First-principles data

Within HISS, a Lu_Hf center in orthorhombic HfO2 in Pca21 (total magnetization (μB): 1 for q = 0, 0 for q = -1) (remark: the same atoms are lower as another defect; the host itself traps this carrier about as well; this method missed its lab check) is found to have a (-/0) CTL above the VBM of 1.02 eV and a (-/0) CTL below the CBM of 5.94 eV.

Co on Zr's site in monoclinic ZrO2 in P21/c (net spin 5 μB at charge 0 and 4 μB at charge -1) was studied in DD-r2SCAN, where its (-/0) CTL above the VBM equals 1.34 eV and its (-/0) CTL below the CBM equals 4.67 eV.

Within HSE06, a Cr_i center in β-Si3N4 (remark: a lower state may be missing; less sure for a partly filled d or f shell; the host's gap may be too narrow; this method missed its lab check) is found to have a (+/2+) CTL above the VBM of 1.76 eV, a (+/2+) CTL below the CBM of 4.00 eV, a (-/+) CTL above the VBM of 5.14 eV, a (-/+) CTL below the CBM of 0.62 eV, a (3-/-) CTL above the VBM of 5.34 eV and a (3-/-) CTL below the CBM of 0.42 eV.

Within G0W0 from r2SCAN + r2SCAN relaxation energies, interstitial P in wurtzite AlN in P63mc (remark: a lower state may be missing; an unsure finite-size correction; the host's gap may be too narrow; not converged with the cell's size; not checked against measurements) is found to have a (+/3+) CTL above the VBM of 2.35 eV.

Within r2SCAN with HSE06 band edges, a B_Ca center in cubic CaF2 in Fm-3m (remark: an unsure finite-size correction; the host's gap may be too narrow; this method missed its lab check) is found to have a (3-/2-) CTL above the VBM of 9.12 eV and a (3-/2-) CTL below the CBM of 0.33 eV.

Within HSE06, a F_i-H_i pair in low quartz (SiO2) (total magnetic moment 1 μB for q = +1 and 0 μB for q = 0, metastable configuration at q = +1) (remark: one charge would lose its carrier to a band) is found to have a (0/+) CTL above the VBM of -0.10 eV and a (0/+) CTL below the CBM of 7.92 eV.

A F_O center in cubic Sc2O3 in Ia-3 (minimum-energy configuration at every charge state) was studied in HSE06 (remark: not checked against measurements), where its (0/+) CTL above the VBM equals 5.29 eV, its pressure coefficient of ε(+1/0) − EV equals 16 meV/GPa and its pressure coefficient of EC − ε(+1/0) equals -8 meV/GPa.

A W_Al center in monoclinic ordered In0.125Al0.875N in Cm (chemically ordered alloy, 4b site, 4 N neighbors, mean bond length 1.90 Å) was studied in r2SCAN with HSE06 band edges (remark: spin-orbit coupling matters here, and is left out; less sure for a partly filled d or f shell; an unsure finite-size correction; the host's gap may be too narrow), where its (2+/3+) CTL above the VBM equals 1.65 eV and its (2+/3+) CTL below the CBM equals 2.89 eV.

A Cl_O center in cubic Y2O3 (minimum-energy configuration at every charge state) was studied in HSE06 (remark: not checked against measurements), where its (0/+) CTL above the VBM equals 4.91 eV, its pressure coefficient of ε(+1/0) − EV equals 14 meV/GPa and its pressure coefficient of EC − ε(+1/0) equals 15 meV/GPa.

A Pd_Ga center in monoclinic Ga2O3 (minimum-energy configuration at every charge state) was studied in r2SCAN (remark: not checked against measurements), where its (0/+) CTL above the VBM equals 1.76 eV, its pressure coefficient of ε(+1/0) − EV equals 19 meV/GPa and its pressure coefficient of EC − ε(+1/0) equals 26 meV/GPa.

Within DD-RSH-CAM, a P_i center in ferroelectric LiTaO3 in R3c (remark: a lower state may be missing; this method missed its lab check) is found to have a (-/3+) CTL above the VBM of 5.15 eV, a (-/3+) CTL below the CBM of 1.47 eV, a (3-/-) CTL above the VBM of 5.55 eV and a (3-/-) CTL below the CBM of 1.07 eV.

A C_Al center in alpha-Al2O3 was studied in DD-RSH-CAM (remark: the host's gap may be too wide; this method missed its lab check), where its (0/+) CTL above the VBM equals 6.19 eV, its (0/+) CTL below the CBM equals 3.79 eV, its (2-/0) CTL above the VBM equals 6.85 eV and its (2-/0) CTL below the CBM equals 3.13 eV.

Within r2SCAN+rVV10, P_Se in free-standing monolayer Janus 2H-WSSe (remark: such values missed their lab check) is found to have a (-/0) CTL above the VBM of 0.49 eV, a (-/0) CTL below the CBM of 1.36 eV and an ε(0/-1) vs. vacuum of -5.17 eV.

A B_Ga center in rhombohedral ZnInGaO4 in R3m was studied in HSE06 (remark: the host's gap may be too narrow), where its (0/+) CTL above the VBM equals 1.05 eV and its (0/+) CTL below the CBM equals 1.99 eV.

A Ni_i center in h-BN in P63/mmc was studied in HSE06 (remark: a lower state may be missing; less sure for a partly filled d or f shell; the host's gap may be too narrow; this method missed its lab check), where its (+/2+) CTL above the VBM equals 0.75 eV, its (+/2+) CTL below the CBM equals 4.77 eV, its (0/+) CTL above the VBM equals 2.99 eV and its (0/+) CTL below the CBM equals 2.52 eV.

Within r2SCAN+rVV10, Ag on Sn's site in free-standing monolayer 1T-SnS2 (remark: such values missed their lab check) is found to have a (-/0) CTL above the VBM of 1.27 eV, a (-/0) CTL below the CBM of 0.69 eV, an ε(0/-1) vs. vacuum of -5.85 eV, a (2-/-) CTL above the VBM of 2.42 eV, a (2-/-) CTL below the CBM of -0.47 eV and an ε(-1/-2) vs. vacuum of -4.69 eV.

an excess Ca atom in a SiC:H dielectric with 42% H (average of the lowest-energy sites of the cells) was studied in PBEsol on r2SCAN geometries (remark: not checked against measurements; the glass is a bond-switching model; a charge between them is left out, as it didn't stay on the guest), where its (0/2+) CTL above the VBM equals 0.97 eV.

A Mo_i center in Si (total magnetization (μB): 1 for q = +1, 0 for q = 0) was studied in r2SCAN (remark: this method missed its lab check), where its (0/+) CTL above the VBM equals 0.08 eV and its (0/+) CTL below the CBM equals 0.70 eV. In the lab, Si (Fd-3m) shows a defect level above the valence band of 0.28 eV (for Mo, donor, interstitial) and a defect level above the valence band of 0.28 eV (for Mo, donor, interstitial, activation energy).

an adatom of F on free-standing monolayer 1T-HfS2 was studied in r2SCAN+rVV10+SOC (remark: the same atoms are lower as another defect; such values missed their lab check), where its (-/+) CTL above the VBM equals -0.03 eV, its (-/+) CTL below the CBM equals 1.59 eV and its ε(+1/-1) vs. vacuum equals -6.67 eV.

A Cd_Ge center in Ge was studied in r2SCAN with HSE06 band edges (remark: an unsure finite-size correction; spin-orbit coupling matters here, and is left out; a charge may not be stable; this method missed its lab check), where its (-/0) CTL above the VBM equals 0.19 eV, its (-/0) CTL below the CBM equals 0.57 eV, its (2-/-) CTL above the VBM equals 0.39 eV and its (2-/-) CTL below the CBM equals 0.37 eV. When Ge (Fd-3m) is measured, the defect level above the valence band is 0.06 eV (for Cd, acceptor, first ionization level (E1)), the defect level above the valence band is 0.05 eV (for Cd, acceptor), the defect level above the valence band is 0.16 eV (for Cd, double acceptor, second level) and the defect level above the valence band is 0.06 eV (for Cd, double acceptor, first ionization level).

Within HSE06, a Ta_i center in InP (remark: a lower state may be missing; spin-orbit coupling matters here, and is left out; less sure for a partly filled d or f shell; this method missed its lab check) is found to have a (+/2+) CTL above the VBM of 1.31 eV and a (+/2+) CTL below the CBM of 0.11 eV.

A Ti_C center in 4H-SiC in P63mc (lattice site of multiplicity 2 and Wyckoff letter b, bonded to 4 Si, bond lengths averaging 1.88 Å) was studied in r2SCAN with HSE06 band edges (remark: less sure for a partly filled d or f shell; a charge may not be stable; the host's gap may be too narrow; this method missed its lab check), where its (-/0) CTL above the VBM equals 3.05 eV and its (-/0) CTL below the CBM equals 0.08 eV. Experiment gives SiC (4H, P63mc) a defect level below the conduction band of 0.16 eV (single crystal, for Ti, ionized acceptor, cubic site) and a defect level below the conduction band of 0.16 eV (for Ti, acceptor).

Within r2SCAN+rVV10 with HSE06 band edges, a Ru_Al center in AlSb (remark: spin-orbit coupling matters here, and is left out; less sure for a partly filled d or f shell) is found to have a (0/+) CTL above the VBM of 0.69 eV and a (0/+) CTL below the CBM of 1.06 eV.

Within rev-vdW-DF2, Sn_Si defect in a free-standing MoSi2N4 monolayer (remark: such values missed their lab check) is found to have a (-/0) CTL above the VBM of 0.36 eV, a (-/0) CTL below the CBM of 1.40 eV and an ε(0/-1) vs. vacuum of -5.22 eV.

An Er-for-Sn substitution in rutile tin dioxide in P4₂/mnm was studied in HSE06 (remark: a lower state may be missing; a charge may not be stable; the carriers may be the host's own; the host's gap may be too narrow; not checked against measurements; 4f levels left out), where its (0/+) CTL above the VBM equals 0.11 eV and its (0/+) CTL below the CBM equals 2.75 eV.

Within r2SCAN, amorphous indium gallium zinc oxide (In:Ga:Zn = 2:1:1 in atomic ratio) with interstitial oxygen (at a site where it rests at charge 0 as a peroxide ion, with O bonded to Zn at 2.09 Å, Zn at 2.13 Å, In at 2.36 Å, and O bonded to Ga at 1.95 Å, Zn at 2.08 Å, In at 2.36 Å) (remark: a learned potential made the glass; not checked against measurements, and a related check on crystals missed; one site in one model; includes a lasting rearrangement of the glass) is found to have a (2-/0) CTL above the VBM of 0.54 eV.

Within G0W0 from r2SCAN + r2SCAN relaxation energies, a S_O center in orthorhombic ordered Hf0.5Zr0.5O2 in Cmmm (4j site coordinated to 2 Hf and 1 Zr atoms, average bond length 2.10 Å) (remark: the host's gap may be too narrow; not converged with the cell's size; not checked against measurements) is found to have a (0/4+) CTL above the VBM of 1.97 eV.

Se_Ga defect in a free-standing GaSe monolayer was studied in dielectric-dependent range-separated hybrid r2SCAN (remark: such values missed their lab check), where its (0/+) CTL above the VBM equals 0.81 eV, its (0/+) CTL below the CBM equals 2.92 eV, its ε(+1/0) vs. vacuum equals -5.98 eV, its (-/0) CTL above the VBM equals 1.60 eV, its (-/0) CTL below the CBM equals 2.14 eV and its ε(0/-1) vs. vacuum equals -5.19 eV.

Zn on Nb's site in ferroelectric LiNbO3 in R3c was studied in G0W0 from r2SCAN + r2SCAN relaxation energies (remark: the carriers may be the host's own; a charge may not be stable; the host's gap is unsure; the carriers probably lie mostly on the host's atoms; a doubtful quasiparticle; not converged with the cell's size; not checked against measurements), where its (2+/3+) CTL above the VBM equals 0.38 eV.

Within DD-RSH-CAM, a H_C center in cubic diamond (C) (remark: this method missed its lab check) is found to have a (0/+) CTL above the VBM of 0.74 eV, a (0/+) CTL below the CBM of 4.82 eV, a (-/0) CTL above the VBM of 2.56 eV, a (-/0) CTL below the CBM of 3.00 eV, a (2-/-) CTL above the VBM of 4.66 eV and a (2-/-) CTL below the CBM of 0.90 eV.

an adatom of S on free-standing monolayer GeS (puckered) was studied in dielectric-dependent range-separated hybrid r2SCAN (remark: such values missed their lab check), where its (0/+) CTL above the VBM equals 0.56 eV, its (0/+) CTL below the CBM equals 2.90 eV, its ε(+1/0) vs. vacuum equals -5.58 eV, its (-/0) CTL above the VBM equals 2.68 eV, its (-/0) CTL below the CBM equals 0.78 eV and its ε(0/-1) vs. vacuum equals -3.46 eV.

Within PBEsol on r2SCAN geometries, an extra Al atom in hydrogenated amorphous silicon carbide (SiC:H) with 42% H (mean over cells' lowest sites) (remark: not checked against measurements; the glass is a bond-switching model; charge or spin leaves the guest in some cells; a charge between them is left out, as it didn't stay on the guest; inside a band) is found to have a (+/3+) CTL above the VBM of -0.49 eV.